Simulation summary

In experiments on unstrained ZnTe (zincblende, F-43m), the density is 5.64 g/cm³. Within DFT (PBE), zinc blende ZnTe (-1.5% strain applied along the [110] axis) is found to have a density of 5.471 g/cm³, a mean distance to the nearest neighbour of 2.665 Å, a shortest distance from Te to its first shell of neighbours of 2.665 Å, a longest distance from Te to its first shell of neighbours of 2.674 Å and a mean transverse strain of 0.401 %.